DFT (PBEsol) gives the Fe-Ga compound Fe7Ga (space group I4/mmm, tetragonal) a magnetic moment per atom of 1.9 μ_B/atom.

EV93 gives the barium molybdenum fluoride BaMoF6 (space group R-3, rhombohedral) a magnetic moment per atom of 0.3 μ_B/atom.

DFT (PBEsol) gives MnRh2WO8 (space group P2/m) (remark: doubtful: it relaxed to a cell whose proportions differ from the given one's by over 8%) a magnetic moment per atom of 0.2 μ_B/atom.

hybrid DFT (HSE06) gives Fe2Pt2PdMn2Ni (space group C2/m, monoclinic) (remark: doubtful: it relaxed to a cell whose proportions differ from the given one's by over 8%) a magnetic moment per atom of 2.1 μ_B/atom.

SCAN gives the vanadium gallium oxide V3GaO8 (space group Cm, monoclinic) (FM spin arrangement) a magnetic moment per atom of 0.2 μ_B/atom.

PBEsol+U gives Sr2CuCrO3S (space group Pmmn, orthorhombic) (↑↑↓↓ spin order) a magnetic moment per atom of 0.0 μ_B/atom.

DFT (r2SCAN) predicts that YMn3Al3GaO12 (space group R-3, rhombohedral) (120° magnetically ordered state) has a magnetic moment per atom of 0.0 μ_B/atom.

r2SCAN+D3(BJ)+SOC predicts that V2S3Se (space group P3m1, trigonal) has a magnetic moment per atom of 0.3 μ_B/atom.